* hafnium orthosilicate (HfSiO4) [I41/amd, tetragonal], Ni incorporated on the Hf sublattice, charge -2, spin 1, about C2v symmetry, nucleus: Ni with 6 O at 2.07 to 2.20 Å, part of the defect and with the most spin: PBEsol on HSE06 geometries (remark: not checked against measurements) CQ(⁶¹Ni) -12.2 MHz